formula, symmetry, case, method, result
LaIr₂In₅ intermetallic, Immm, 193Ir Mössbauer spectrum, r²SCAN, quadrupolar splitting for Ir 1.18 mm/s; main component V_zz of the EFG tensor at Ir 7.66 ×10²¹ V/m²; EFG asymmetry parameter η at the Ir site 0.01
Ba2Ag2Au, C2/m, 197Au Mössbauer spectrum, r²SCAN, quadrupolar splitting for Au 2.46 mm/s; main component V_zz of the EFG tensor at Au 23.1 ×10²¹ V/m²; EFG asymmetry parameter η at the Au site 0.18
YAuGa₄ intermetallic, Cmcm, 197Au Mössbauer spectrum, r²SCAN, quadrupolar splitting for Au 0.45 mm/s; main component V_zz of the EFG tensor at Au 4.06 ×10²¹ V/m²; EFG asymmetry parameter η at the Au site 0.57
Ca₃AgAu₂ intermetallic, Cmmm, 197Au Mössbauer spectrum, r²SCAN, quadrupolar splitting for Au -0.16 mm/s; main component V_zz of the EFG tensor at Au -1.52 ×10²¹ V/m²; EFG asymmetry parameter η at the Au site 0.33
Sr₂Ag₃AuSb₄ (strontium silver gold antimonide), P4̄m2, 197Au Mössbauer spectrum, r2SCAN+rVV10, quadrupolar splitting for Au -0.56 mm/s; main component V_zz of the EFG tensor at Au -5.27 ×10²¹ V/m²; EFG asymmetry parameter η at the Au site 0.00
RbAuO₂ (rubidium gold oxide), Cmcm, 197Au Mössbauer spectrum, r²SCAN, quadrupolar splitting for Au -1.51 mm/s; main component V_zz of the EFG tensor at Au -13.4 ×10²¹ V/m²; EFG asymmetry parameter η at the Au site 0.62
ZrAuZn intermetallic, P6₃/mmc, 197Au Mössbauer spectrum, r²SCAN, quadrupolar splitting for Au 2.96 mm/s; main component V_zz of the EFG tensor at Au 27.9 ×10²¹ V/m²; EFG asymmetry parameter η at the Au site 0.00
SrAuZn intermetallic, Pnma, 197Au Mössbauer spectrum, r²SCAN, quadrupolar splitting for Au 1.38 mm/s; main component V_zz of the EFG tensor at Au 13.0 ×10²¹ V/m²; EFG asymmetry parameter η at the Au site 0.11
La3Au3Bi4, I-43d, 197Au Mössbauer spectrum, r2SCAN+rVV10, quadrupolar splitting for Au -0.30 mm/s; main component V_zz of the EFG tensor at Au -2.87 ×10²¹ V/m²; EFG asymmetry parameter η at the Au site 0.00
Ba₅AuBi₂O (barium gold bismuth oxide), P4/mmm, 197Au Mössbauer spectrum, r2SCAN+rVV10, quadrupolar splitting for Au 3.18 mm/s; main component V_zz of the EFG tensor at Au 30.0 ×10²¹ V/m²; EFG asymmetry parameter η at the Au site 0.00
NiIrCu₂ intermetallic, C2/m, 193Ir Mössbauer spectrum, r²SCAN, quadrupolar splitting for Ir 1.07 mm/s; main component V_zz of the EFG tensor at Ir 6.41 ×10²¹ V/m²; EFG asymmetry parameter η at the Ir site 0.73
La2Ir2Al, Immm, 193Ir Mössbauer spectrum, r²SCAN, quadrupolar splitting for Ir 5.56 mm/s; main component V_zz of the EFG tensor at Ir 32.4 ×10²¹ V/m²; EFG asymmetry parameter η at the Ir site 0.85
Mg8AuZn2, Immm, 197Au Mössbauer spectrum, r²SCAN, quadrupolar splitting for Au -0.93 mm/s; main component V_zz of the EFG tensor at Au -8.63 ×10²¹ V/m²; EFG asymmetry parameter η at the Au site 0.25
Ca2Cu4AuGe3, P-4m2, 197Au Mössbauer spectrum, r²SCAN, quadrupolar splitting for Au 1.61 mm/s; main component V_zz of the EFG tensor at Au 15.2 ×10²¹ V/m²; EFG asymmetry parameter η at the Au site 0.00
HfZr2Ir2PdAl3, Amm2, 193Ir Mössbauer spectrum, r²SCAN, quadrupolar splitting for Ir 6.83 mm/s; main component V_zz of the EFG tensor at Ir 44.3 ×10²¹ V/m²; EFG asymmetry parameter η at the Ir site 0.02
Sc₂AuGa intermetallic, P4/mmm, 197Au Mössbauer spectrum, r²SCAN, quadrupolar splitting for Au 0.17 mm/s; main component V_zz of the EFG tensor at Au 1.58 ×10²¹ V/m²; EFG asymmetry parameter η at the Au site 0.00
SrIr₂Zn intermetallic, R3̄m, 193Ir Mössbauer spectrum, r²SCAN, quadrupolar splitting for Ir 1.93 mm/s; main component V_zz of the EFG tensor at Ir 12.5 ×10²¹ V/m²; EFG asymmetry parameter η at the Ir site 0.00
Pd₂IrTe₆ (palladium iridium telluride), P3̄1m, 193Ir Mössbauer spectrum, r2SCAN+rVV10, quadrupolar splitting for Ir 1.15 mm/s; main component V_zz of the EFG tensor at Ir 7.43 ×10²¹ V/m²; EFG asymmetry parameter η at the Ir site 0.00
Y₆IrSn₂ intermetallic, P6̄2m, 193Ir Mössbauer spectrum, r²SCAN, quadrupolar splitting for Ir 2.88 mm/s; main component V_zz of the EFG tensor at Ir 18.7 ×10²¹ V/m²; EFG asymmetry parameter η at the Ir site 0.00
RbAuSe (rubidium gold selenide), Cmcm, 197Au Mössbauer spectrum, r2SCAN+rVV10, quadrupolar splitting for Au -5.17 mm/s; main component V_zz of the EFG tensor at Au -48.7 ×10²¹ V/m²; EFG asymmetry parameter η at the Au site 0.11
Ag₆AuZn intermetallic, Amm2, 197Au Mössbauer spectrum, r²SCAN, quadrupolar splitting for Au 0.32 mm/s; main component V_zz of the EFG tensor at Au 2.99 ×10²¹ V/m²; EFG asymmetry parameter η at the Au site 0.01
Cs₃AuTe₂ (cesium gold telluride), R3̄c, 197Au Mössbauer spectrum, r2SCAN+rVV10, quadrupolar splitting for Au -5.36 mm/s; main component V_zz of the EFG tensor at Au -50.5 ×10²¹ V/m²; EFG asymmetry parameter η at the Au site 0.00
clathrate-I Ba₄Au₃Ge₂₀, -, 197Au Mössbauer spectrum, r²SCAN, quadrupolar splitting for Au -0.41 mm/s; main component V_zz of the EFG tensor at Au -3.83 ×10²¹ V/m²; EFG asymmetry parameter η at the Au site 0.00
Y₂AuGa₃ intermetallic, Fmmm, 197Au Mössbauer spectrum, r²SCAN, quadrupolar splitting for Au 3.76 mm/s; main component V_zz of the EFG tensor at Au 35.4 ×10²¹ V/m²; EFG asymmetry parameter η at the Au site 0.04